cubic InAs [F-43m], F_As, off-centre F configuration, q = +2, n_def = 1 × 10^20 cm^-3, phonon–electron scattering omitted / HSE06 (partly with r²SCAN force constants) + T-matrix and Boltzmann transport (remark: the same calculation in r2SCAN missed its lab check on dopants that give free carriers; the defect's scattering is probably a little low) / lattice thermal conductivity at 200 K: 12.1 W/(m K) / lattice thermal conductivity at 400 K: 7.46 W/(m K) / lattice thermal conductivity at 600 K: 5.49 W/(m K)
B3 AlAs, P_Al, 1 × 10²⁰ neutral defects per cubic centimeter / PBEsol (partly with r²SCAN force constants) + T-matrix and Boltzmann transport (remark: the same calculation in r2SCAN missed its lab check; from a small supercell, whose images affect the defect strongly; the force constants are rough) / lattice thermal conductivity at 200 K: 30.7 W/(m K) / lattice thermal conductivity at 400 K: 19.2 W/(m K) / lattice thermal conductivity at 600 K: 13.9 W/(m K)
4H-SiC, Ge_C, 4H, C(h) site, neutral defects at 1×10²⁰ cm⁻³, directionally averaged / r²SCAN + T-matrix and Boltzmann transport (remark: this method missed its lab check) / lattice thermal conductivity at 200 K: 304 W/(m K) / lattice thermal conductivity at 400 K: 134 W/(m K) / lattice thermal conductivity at 600 K: 91.6 W/(m K)
bixbyite In2O3 [Ia-3], P_In, indium site of C2 point symmetry, charge q = +2, scattering from mobile carriers omitted, [defect] = 1 × 10²⁶ m⁻³ / PBEsol (partly with r²SCAN force constants) + T-matrix and Boltzmann transport (remark: the same calculation in r2SCAN missed its lab check on dopants that give free carriers; the defect's scattering is probably a little low) / lattice thermal conductivity at 200 K: 11.2 W/(m K) / lattice thermal conductivity at 400 K: 6.42 W/(m K) / lattice thermal conductivity at 600 K: 4.74 W/(m K)
zincblende GaAs, Zn_Ga, charge state -1, free-carrier scattering neglected, defect concentration 1 × 10²⁰ cm⁻³ / r²SCAN + T-matrix and Boltzmann transport (remark: this method missed its lab check on dopants that give free carriers; the defect's scattering is probably a little low; the change in the bonds probably reaches beyond the atoms calculated) / lattice thermal conductivity at 200 K: 60.0 W/(m K) / lattice thermal conductivity at 400 K: 28.2 W/(m K) / lattice thermal conductivity at 600 K: 18.0 W/(m K)
ZB InP, Bi_P, 1 × 10²⁰ neutral defects per cubic centimeter / PBEsol (partly with r²SCAN force constants) + T-matrix and Boltzmann transport (remark: the same calculation in r2SCAN missed its lab check) / lattice thermal conductivity at 200 K: 25.4 W/(m K) / lattice thermal conductivity at 400 K: 14.7 W/(m K) / lattice thermal conductivity at 600 K: 10.1 W/(m K)
rocksalt MgO, B_i, charge state +3, free-carrier scattering neglected, defect concentration 1 × 10²⁰ cm⁻³ / PBEsol (partly with r²SCAN force constants) + T-matrix and Boltzmann transport (remark: the same calculation in r2SCAN missed its lab check on dopants that give free carriers; the defect's scattering is probably a little low) / lattice thermal conductivity at 200 K: 49.8 W/(m K) / lattice thermal conductivity at 400 K: 27.7 W/(m K) / lattice thermal conductivity at 600 K: 19.1 W/(m K)
beta-Ga2O3, Li_Ga, Ga_tet site, -2 charge state, n_def = 1×10²⁰ cm⁻³, scattering by free carriers not included, isotropic average / HSE06 (partly with r²SCAN force constants) + T-matrix and Boltzmann transport (remark: the same calculation in r2SCAN missed its lab check on dopants that give free carriers; the defect's scattering is probably a little low; the change in the bonds probably reaches beyond the atoms calculated) / lattice thermal conductivity at 200 K: 22.6 W/(m K) / lattice thermal conductivity at 400 K: 10.7 W/(m K) / lattice thermal conductivity at 600 K: 7.14 W/(m K)
zincblende BP [F-43m], Sb_B, charge state +2, free-carrier scattering neglected, defect concentration 1 × 10²⁰ cm⁻³ / r²SCAN + T-matrix and Boltzmann transport (remark: this method missed its lab check on dopants that give free carriers) / lattice thermal conductivity at 200 K: 195 W/(m K) / lattice thermal conductivity at 400 K: 109 W/(m K) / lattice thermal conductivity at 600 K: 80.5 W/(m K)
α-Al2O3, Ge_Al, +1 charge state, 1 × 10²⁰ defects per cm³, excluding scattering by free carriers, isotropic average / r²SCAN + T-matrix and Boltzmann transport (remark: this method missed its lab check on dopants that give free carriers; the defect's scattering is probably a little low) / lattice thermal conductivity at 200 K: 60.6 W/(m K) / lattice thermal conductivity at 400 K: 24.5 W/(m K) / lattice thermal conductivity at 600 K: 16.1 W/(m K)
cubic C [Fd3̄m], Mn on a lattice site, defects of charge -1 at 1 × 10²⁰ cm⁻³, no scattering by free electrons or holes / HSE06 (partly with r²SCAN force constants) + T-matrix and Boltzmann transport (remark: the same calculation in r2SCAN missed its lab check on dopants that give free carriers; from a small supercell, whose images affect the defect strongly) / lattice thermal conductivity at 200 K: 1170 W/(m K) / lattice thermal conductivity at 400 K: 556 W/(m K) / lattice thermal conductivity at 600 K: 471 W/(m K)
ZnInGaO4 [R3m], Sn on Ga's site, ordered model, charge +1, no free-carrier scattering, 1e20 defects/cm³, averaged over directions / PBEsol (partly with r²SCAN force constants) + T-matrix and Boltzmann transport (remark: the same calculation in r2SCAN missed its lab check on dopants that give free carriers; the defect's scattering is probably a little low; the real, disordered material conducts heat much less well) / lattice thermal conductivity at 200 K: 36.7 W/(m K) / lattice thermal conductivity at 400 K: 15.4 W/(m K) / lattice thermal conductivity at 600 K: 9.68 W/(m K)
Si-I, Zn_i, 1 × 10²⁰ neutral defects per cubic centimeter / r²SCAN + T-matrix and Boltzmann transport (remark: this method missed its lab check) / lattice thermal conductivity at 200 K: 110 W/(m K) / lattice thermal conductivity at 400 K: 59.7 W/(m K) / lattice thermal conductivity at 600 K: 42.2 W/(m K)
wurtzite AlN, Cl_N, neutral, Cl relaxed off-center, defect concentration 1 × 10²⁰ cm⁻³, directionally averaged / PBEsol (partly with r²SCAN force constants) + T-matrix and Boltzmann transport (remark: the same calculation in r2SCAN missed its lab check; the change in the bonds probably reaches beyond the atoms calculated) / lattice thermal conductivity at 200 K: 109 W/(m K) / lattice thermal conductivity at 400 K: 70.5 W/(m K) / lattice thermal conductivity at 600 K: 54.6 W/(m K)
zincblende BN, Cu_i, charge state +1, free-carrier scattering neglected, defect concentration 1 × 10²⁰ cm⁻³ / r²SCAN + T-matrix and Boltzmann transport (remark: this method missed its lab check on dopants that give free carriers; the defect's scattering is probably a little low; may not be converged in the phonon mesh) / lattice thermal conductivity at 200 K: 281 W/(m K) / lattice thermal conductivity at 400 K: 224 W/(m K) / lattice thermal conductivity at 600 K: 203 W/(m K)
rutile SnO2 [P4_2/mnm], vacancy on the Sn sublattice, -4 charge state, 1 × 10²⁰ defects per cm³, excluding scattering by free carriers, isotropic average / r²SCAN + T-matrix and Boltzmann transport (remark: this method missed its lab check on dopants that give free carriers; the defect's scattering is probably a little low; the change in the bonds probably reaches beyond the atoms calculated; a lower structure may have been missed; this charge state may not be the stable one) / lattice thermal conductivity at 200 K: 32.6 W/(m K) / lattice thermal conductivity at 400 K: 19.6 W/(m K) / lattice thermal conductivity at 600 K: 14.3 W/(m K)
wurtzite GaN [P6_3mc], Ag_Ga, -2 charge state, 1 × 10²⁰ defects per cm³, excluding scattering by free carriers, isotropic average / HSE06 (partly with r²SCAN force constants) + T-matrix and Boltzmann transport (remark: the same calculation in r2SCAN missed its lab check on dopants that give free carriers; the defect's scattering is probably a little low) / lattice thermal conductivity at 200 K: 137 W/(m K) / lattice thermal conductivity at 400 K: 76.6 W/(m K) / lattice thermal conductivity at 600 K: 56.3 W/(m K)
wurtzite InN [P63mc], interstitial H, charge +1, no free-carrier scattering, 1e20 defects/cm³, averaged over directions / r²SCAN + T-matrix and Boltzmann transport (remark: this method missed its lab check on dopants that give free carriers; the defect's scattering is probably a little low; rough, as an atom is too loosely held to be harmonic) / lattice thermal conductivity at 200 K: 90.4 W/(m K) / lattice thermal conductivity at 400 K: 49.7 W/(m K) / lattice thermal conductivity at 600 K: 34.3 W/(m K)
ZnO, Zn-site B, direction-averaged, q = +1, n_def = 1e20 cm⁻³, carrier-phonon scattering not included / HSE06 (partly with r²SCAN force constants) + T-matrix and Boltzmann transport (remark: the same calculation in r2SCAN missed its lab check on dopants that give free carriers; the defect's scattering is probably a little low) / lattice thermal conductivity at 200 K: 61.5 W/(m K) / lattice thermal conductivity at 400 K: 29.5 W/(m K) / lattice thermal conductivity at 600 K: 18.9 W/(m K)
monoclinic HfO2 [P2_1/c], H_O, H displaced from the 3-coordinated O site on relaxation, 1×10²⁰ defects per cm³ of charge -1, orientation average, excluding phonon scattering by free carriers / PBEsol (partly with r²SCAN force constants) + T-matrix and Boltzmann transport (remark: the same calculation in r2SCAN missed its lab check on dopants that give free carriers; the defect's scattering is probably a little low; the change in the bonds probably reaches beyond the atoms calculated; the host's anharmonic force constants fit less well than usual; rough, as an atom is too loosely held to be harmonic) / lattice thermal conductivity at 200 K: 14.7 W/(m K) / lattice thermal conductivity at 400 K: 7.87 W/(m K) / lattice thermal conductivity at 600 K: 5.59 W/(m K)
β-Si3N4, Hf_Si, charge state 0, defect concentration 1×10²⁰ cm⁻³, orientational average / r²SCAN + T-matrix and Boltzmann transport (remark: this method missed its lab check; this method makes the pure crystal's conductivity far too high) / lattice thermal conductivity at 200 K: 68.9 W/(m K) / lattice thermal conductivity at 400 K: 47.7 W/(m K) / lattice thermal conductivity at 600 K: 36.7 W/(m K)
diamond-cubic Ge [Fd-3m], Be_Ge, charge state -2, free-carrier scattering neglected, defect concentration 1 × 10²⁰ cm⁻³ / PBEsol (partly with r²SCAN force constants) + T-matrix and Boltzmann transport (remark: the same calculation in r2SCAN missed its lab check on dopants that give free carriers; from a small supercell, whose images affect the defect strongly; the host's gap nearly or wholly closes in this functional) / lattice thermal conductivity at 200 K: 58.6 W/(m K) / lattice thermal conductivity at 400 K: 30.1 W/(m K) / lattice thermal conductivity at 600 K: 19.7 W/(m K)
cubic BAs [F-43m], Ge_B, charge state +1, free-carrier scattering neglected, defect concentration 1 × 10²⁰ cm⁻³ / HSE06 (partly with r²SCAN force constants) + T-matrix and Boltzmann transport (remark: the same calculation in r2SCAN missed its lab check on dopants that give free carriers; from a small supercell, whose images affect the defect strongly) / lattice thermal conductivity at 200 K: 268 W/(m K) / lattice thermal conductivity at 400 K: 171 W/(m K) / lattice thermal conductivity at 600 K: 133 W/(m K)
zincblende GeSi, Li_i, ordered host, 1×10²⁰ defects per cm³ in charge state +1, excluding free-carrier scattering / r²SCAN + T-matrix and Boltzmann transport (remark: this method missed its lab check on dopants that give free carriers; the real, disordered material conducts heat much less well) / lattice thermal conductivity at 200 K: 159 W/(m K) / lattice thermal conductivity at 400 K: 81.4 W/(m K) / lattice thermal conductivity at 600 K: 54.4 W/(m K)